Simulation summary

With rev-vdW-DF2, we obtain for adsorbed cyclo-CH2CH2CH2CHCHCH on the (111) surface of molybdenum a shortest C–Mo bond length between adsorbate and surface of 2.19 angstrom, a shortest H–Mo bond length between adsorbate and surface of 2.10 angstrom, a longest C–C bond in the adsorbed species of 1.53 angstrom and a length of the C–H bond in the adsorbed state of 1.15 angstrom.